DFT-LDA run on Cu2GaAlO4 (P-3m1), -1% uniaxial strain along [11-20] finished: me* = 0.55 m_e
GLLB-SC run on Cd4SSeTe2 (Pm), external pressure of 2 GPa finished: me* = 0.10 m_e